First-principles data

YZr3N4 (No. 221), tantalum atom occupying a zirconium lattice site, 1 in 12 | PET-OMAD-S (machine-learned potential) | substitution energy 1.73 eV
D022 VPd3 (I4/mmm), Mo substituting for V, 1 in 8 | DFT-PBEsol (remark: doubtful) | substitution energy 0.62 eV
Hg2SiTe4 (No. 82), gallium atom occupying a silicon lattice site, 1 in 5 | r2SCAN+D4 | substitution energy -0.17 eV
W3Mo3Pt2 (P4mm), Ga substituting for Pt (next to 4 Mo and 8 W), 1 in 8 | DFT-HSE06 (remark: doubtful: it includes the strain energy of another functional's geometry) | substitution energy 0.34 eV
Mg2TaPd9 (P4/mmm), Cd substituting for Mg, 1 in 8 | DFT-PBEsol | substitution energy 0.83 eV
ZrTi2C3 (No. 139), silicon atom occupying a carbon lattice site (next to 2 Ti and 4 Zr), 1 in 15 | DFT (LDA) (remark: doubtful: it includes the strain energy of another functional's geometry) | substitution energy 3.43 eV
cation-ordered rock-salt Li3NbO4, vanadium atom occupying a niobium lattice site, 1 in 4 | DFT-r2SCAN | substitution energy 1.32 eV
Cd2Hg2Se3Te (No. 1), bismuth atom occupying a mercury lattice site (next to 2 Se and 2 Te), 1 in 8 | DFT-PBEsol | substitution energy 1.05 eV
tetragonal Cr2B, carbon atom occupying a boron lattice site, 1 in 8 | r2SCAN-L (remark: doubtful: it includes the strain energy of another functional's geometry) | substitution energy 1.02 eV
Ga3AlP2Sb2 (No. 5), selenium atom occupying a phosphorus lattice site, 1 in 8 | DFT-r2SCAN (remark: doubtful) | substitution energy 0.67 eV
SrAl2Te4 (No. 66), silicon atom occupying an aluminum lattice site, 1 in 8 | BEEF-vdW (remark: doubtful: it includes the strain energy of another functional's geometry) | substitution energy 1.84 eV
CuC4NH3I (No. 2), gold atom occupying a copper lattice site, 1 in 4 | DFT (LDA) (remark: doubtful: it includes the strain energy of another functional's geometry) | substitution energy 0.93 eV
Tl2SnTe5 (No. 69), antimony atom occupying a tellurium lattice site (4-fold site), 1 in 20 | MACE-MPA-0 (machine-learned potential) (remark: doubtful) | substitution energy 0.13 eV
ZrNiB4 (No. 65), platinum atom occupying a nickel lattice site, 1 in 4 | r2SCAN+rVV10 | substitution energy 1.05 eV
Cr2Pd9Zn (No. 123), molybdenum atom occupying a chromium lattice site, 1 in 8 | DFT-r2SCAN (remark: not the ground state; doubtful: it includes the strain energy of another functional's geometry) | substitution energy -0.30 eV
Pb3O4 (No. 55), selenium atom occupying a lead lattice site (site 1 of 2), 1 in 12 | PET-OMat-S (machine-learned potential) | substitution energy 1.00 eV